formula & symmetry & system & theory & remark & result \\
\hline
lithium copper chloride (Li$_{4}$CuCl$_{5}$) & #186 & - & r2SCAN+rVV10 & - & electron DOS mass 0.66 m0; electron effective mass in the lightest direction 0.39 m0; m*$_{e}$ along the heaviest axis 3.52 m0; energy of the next band above the CBM at the same k-point, relative to the CBM 0.05 eV; hole density-of-states effective mass 4.26 m0; hole effective mass in the lightest direction 1.66 m0 \\
ThNCl & P4/nmm & - & r2SCAN+rVV10 & - & frequency of the softest optical mode at the Brillouin-zone center 100 cm⁻¹; highest zone-centre phonon wavenumber with the longitudinal-optical (LO) correction 637 cm⁻¹; smallest eigenvalue of the total (electronic + ionic) static dielectric tensor 11.68 \\
YSeCl & #59 & - & r2SCAN+D4 & without LO-TO splitting & highest phonon wavenumber at q = 0 (without LO–TO splitting) 261 cm⁻¹ \\
LaCuSi3 & I4mm & - & PBEsol & - & logarithmically averaged phonon energy ħω_log 18.0 meV; intrinsic London penetration depth 45 nm; intrinsic coherence length ξ$_{0}$ 260 nm; Fermi-surface variation of the superconducting energy gap Δ 39 %; twice the first moment of the Eliashberg function α²F(ω) 330 meV² \\
cesium rubidium silver iodide (Cs$_{3}$RbAgI$_{3}$) & #166 & no spin & r2SCAN+rVV10 & - & volumetric mass density 4.52 g/cm3; crystal binding energy relative to isolated atoms 2.61 eV/atom \\
NbS$_{2}$ICl & #2 & - & rev-vdW-DF2 & - & calculated band gap 1.29 eV \\
1T-PdSe2 & P-3m1 & - & PBEsol & - & logarithmically averaged phonon energy ħω_log 14.0 meV; intrinsic London penetration depth 44 nm; intrinsic coherence length ξ$_{0}$ 2031 nm; twice the first moment of the Eliashberg function α²F(ω) 117 meV² \\
Ca2PtI2 & R-3m & - & r2SCAN & - & calculated band gap 1.61 eV \\